Computed values

compound, measured, theory, formation energy per atom [eV/atom]
β-strontium cyanamide, "SrCN2 (phase not stated): formation enthalpy = -72.5 kcal/mol, or -0.786 eV/atom (298 K)", r²SCAN+rVV10, -1.01